Relaxed structures from a DFT study of the aqueous equilibrium [Mn(H2O)6]³⁺ + C3H2O4²⁻ ⇌ [Mn(C3H2O4)(H2O)4]⁺ + 2 H2O; ligand, in any protonation state: malonate

They can include metastable forms and fragments. Learned potentials proposed many of the starting structures.

A dissolved species (3 C, 10 H, 1 Mn and 8 O atoms, charge +1, quintet), relaxed in B3LYP-D4 in a continuum of water:
22
pbc="F F F"
Mn 0.55 0.253 0.227
O -1.197 0.86 0.488
C -2.326 0.378 0.02
O -3.39 0.935 0.257
C -2.265 -0.91 -0.778
C -1.104 -1.05 -1.744
O 0.079 -0.644 -1.339
O -1.246 -1.558 -2.848
H -2.154 -1.725 -0.04
H -3.211 -1.064 -1.309
O 1.076 1.2 1.936
O 2.494 -0.328 0.063
O 1.222 2.061 -0.898
O 0.273 -1.587 1.465
H 0.498 1.925 2.232
H 1.991 1.528 1.992
H 2.643 -1.287 -0.013
H 3.001 0.089 -0.657
H 0.858 2.12 -1.797
H 1.004 2.908 -0.475
H 0.341 -2.427 0.984
H 0.862 -1.677 2.232

A dissolved species (3 C, 10 H, 1 Mn and 8 O atoms, charge +1, quintet), relaxed in B3LYP-D4 in a continuum of water:
22
pbc="F F F"
Mn -0.098 -0.957 0.028
O 1.175 0.304 0.688
C 1.215 1.601 0.682
O 2.167 2.23 1.136
C 0.009 2.369 0.14
C -0.705 1.758 -1.026
O -0.877 0.544 -1.187
O -1.18 2.627 -1.882
H 0.294 3.402 -0.087
H -0.733 2.405 0.961
O -1.253 -2.22 -0.554
O 0.778 -2.406 1.323
O 1.288 -1.407 -1.554
O -1.442 -0.348 1.592
H -1.668 2.176 -2.601
H -1.826 -1.917 -1.277
H 1.711 -2.253 1.551
H 0.726 -3.327 1.015
H 1.262 -2.322 -1.88
H 2.22 -1.219 -1.357
H -1.016 0.004 2.391
H -2.048 -1.043 1.897

A dissolved species (3 C, 12 H, 1 Mn and 9 O atoms, charge +1, quintet), relaxed in B3LYP-D4 in a continuum of water:
25
pbc="F F F"
Mn 0.793 -1.153 0.012
O -2.5 3.612 -0.173
C -1.895 2.479 0.169
O -2.393 1.384 -0.038
C -0.563 2.729 0.839
C 0.13 1.435 1.221
O 0.568 0.753 0.209
O 0.23 1.082 2.4
H -0.735 3.357 1.724
H 0.065 3.3 0.136
O 0.965 -1.506 1.763
O 3.007 -1.022 -0.306
O -1.469 -1.269 -0.016
O 0.849 -3.182 -0.388
O 0.728 -0.841 -2.021
H -3.362 3.417 -0.59
H 0.78 -0.684 2.274
H 3.342 -1.351 -1.156
H 3.543 -1.463 0.373
H -1.851 -1.718 -0.786
H -1.838 -0.357 -0.03
H 0.266 -3.503 -1.098
H 0.673 -3.749 0.383
H 0.111 -0.144 -2.305
H 0.557 -1.606 -2.597

A dissolved species (3 C, 10 H, 1 Mn and 8 O atoms, charge +1, quintet), relaxed in B3LYP-D4 in a continuum of water:
22
pbc="F F F"
Mn -0.155 0.26 0.475
O -1.087 -0.593 -0.899
C -0.634 -1.311 -1.9
O -1.405 -1.876 -2.665
C 0.868 -1.37 -2.103
C 1.713 -1.501 -0.85
O 1.349 -0.814 0.208
O 2.724 -2.192 -0.83
H 1.156 -0.41 -2.569
H 1.118 -2.172 -2.805
O 0.852 1.191 1.96
O -1.044 -1.105 1.996
O 0.552 1.874 -0.893
O -1.753 1.477 0.83
H -1.58 2.435 0.818
H 0.327 1.558 2.693
H -0.053 2.105 -1.616
H -1.183 -0.749 2.889
H 1.587 0.693 2.359
H -2.265 1.296 1.639
H -1.889 -1.514 1.744
H 0.801 2.717 -0.48

A dissolved species (3 C, 10 H, 1 Mn and 8 O atoms, charge +1, quintet), relaxed in B3LYP-D4 in a continuum of water:
22
pbc="F F F"
Mn 0.131 0.335 0.423
O -1.127 -1.027 0.204
C -1.288 -1.87 -0.789
O -2.118 -2.768 -0.719
C -0.453 -1.661 -2.037
C 0.994 -1.257 -1.829
O 1.26 -0.403 -0.868
O 1.885 -1.68 -2.555
H -0.928 -0.829 -2.59
H -0.502 -2.553 -2.671
O -0.93 1.661 -1.022
O 1.102 -0.773 2.1
O -1.037 1.204 1.852
O 1.488 1.813 0.664
H -1.9 1.664 -0.969
H -0.665 2.595 -1.018
H 1.634 -0.249 2.722
H 0.51 -1.31 2.653
H -0.726 1.113 2.77
H -1.253 2.145 1.723
H 1.517 2.252 1.533
H 2.406 1.598 0.424

A dissolved species (3 C, 12 H, 1 Mn and 9 O atoms, charge +1, quintet), relaxed in B3LYP-D4 in a continuum of water:
25
pbc="F F F"
Mn -0.567 -0.005 -1.386
O -0.026 -0.822 0.275
C 1.143 -0.999 0.798
O 2.199 -1.059 0.152
C 1.161 -1.096 2.312
C 1.202 0.25 3.007
O 1.667 0.409 4.117
O 0.649 1.249 2.309
H 2.028 -1.676 2.652
H 0.242 -1.595 2.661
O 1.296 -0.43 -2.234
O -1.263 -1.961 -2.017
O 0.197 1.857 -0.57
O -1.114 0.755 -2.93
O -2.432 0.355 -0.445
H 0.69 2.075 2.829
H 1.717 0.332 -2.665
H 1.87 -0.684 -1.456
H -2.009 -1.943 -2.639
H -1.531 -2.558 -1.299
H -0.336 2.648 -0.75
H 0.31 1.818 0.4
H -1.748 1.483 -2.822
H -2.37 0.523 0.511
H -2.975 1.075 -0.809

A dissolved species (3 C, 8 H, 1 Mn and 7 O atoms, charge +1, quintet), relaxed in B3LYP-D4 in a continuum of water:
19
pbc="F F F"
Mn -0.246 -0.758 -0.277
O -0.118 0.753 -1.33
C -0.266 2.024 -1.006
O -0.208 2.892 -1.863
C -0.457 2.356 0.46
C -1.343 1.419 1.256
O -1.234 0.126 1.016
O -2.103 1.828 2.12
H -0.816 3.386 0.564
H 0.546 2.3 0.922
O 1.712 -0.594 0.6
O 0.267 -1.85 -1.88
O -0.68 -2.481 0.634
H 0.725 -1.382 -2.601
H -0.906 -2.436 1.581
H 2.418 -0.243 0.031
H 0.72 -2.703 -1.757
H 2.075 -1.394 1.015
H -0.087 -3.245 0.514

A dissolved species (3 C, 10 H, 1 Mn and 8 O atoms, charge +1, quintet), relaxed in B3LYP-D4 in a continuum of water:
22
pbc="F F F"
Mn -0.029 -0.806 0.17
O -1.174 -0.006 -1.165
C -1.108 1.121 -1.8
O -1.962 1.465 -2.616
C 0.099 2.031 -1.559
C 0.534 2.19 -0.13
O 0.592 1.274 0.689
O 0.887 3.42 0.181
H 0.954 1.566 -2.084
H -0.08 3.011 -2.013
O 1.092 -1.4 1.787
O -1.549 -0.516 1.503
O -0.776 -2.873 -0.004
O 1.297 -1.073 -1.03
H 1.823 -0.807 2.035
H 2.12 -1.371 -0.605
H -1.185 -3.277 0.779
H -2.439 -0.427 1.119
H 1.471 -2.296 1.745
H -1.623 -1.156 2.231
H -0.144 -3.529 -0.342
H 1.2 3.462 1.107

A dissolved species with 12 outer waters (3 C, 34 H, 1 Mn and 20 O atoms, charge +1, quintet), relaxed in B3LYP-D4 in a continuum of water:
58
pbc="F F F"
Mn 0.812 -0.179 0.283
O 0.232 -1.151 -1.273
C 0.941 -1.911 -2.06
O 0.405 -2.676 -2.864
C 2.45 -1.797 -1.996
C 3.044 -1.806 -0.602
O 2.416 -1.17 0.341
O 4.11 -2.384 -0.377
H 2.712 -0.819 -2.438
H 2.913 -2.582 -2.602
O 1.412 0.773 1.945
O -0.238 -1.701 1.559
O 1.73 1.37 -1.028
O -0.818 0.886 0.422
H -0.812 1.863 0.169
H 0.74 0.659 2.671
H 1.072 1.664 -1.712
H -0.533 -1.258 2.38
H 2.316 0.507 2.33
H -1.728 0.505 0.238
H -1.049 -2.076 1.134
H 1.914 2.174 -0.495
O -0.242 2.296 -2.684
H -0.895 1.562 -2.721
H -0.543 2.848 -1.93
O -2.151 -3.567 -2.182
H -2.741 -3.043 -2.772
H -1.249 -3.265 -2.433
O -3.191 -0.101 -0.105
H -3.934 0.224 0.425
H -3.085 -1.066 0.102
O 3.734 0.251 2.971
H 4.171 -0.609 2.729
H 3.701 0.26 3.94
O 4.988 -2.042 2.221
H 4.695 -2.814 2.728
H 4.674 -2.209 1.298
O -1.964 0.067 -2.612
H -1.236 -0.464 -2.225
H -2.563 0.188 -1.846
O 1.78 3.368 0.913
H 2.463 3.945 1.286
H 1.706 2.598 1.515
O -3.514 -1.839 -3.891
H -2.991 -1.092 -3.51
H -4.436 -1.636 -3.673
O -2.484 -2.66 0.313
H -2.369 -3.038 -0.607
H -3.028 -3.296 0.8
O -0.745 3.43 -0.182
H -1.443 3.973 0.258
H 0.112 3.657 0.241
O -0.527 0.136 3.693
H -0.303 -0.047 4.619
H -1.302 0.72 3.726
O -2.733 4.922 0.982
H -3.606 4.662 0.648
H -2.792 4.791 1.941
